Computed values

formula; space group; theory; E_mix (ref. KScTe4 and KYTe4, both P4/nbm) [meV/atom]
K2YScTe8; P422; MS1; 0.976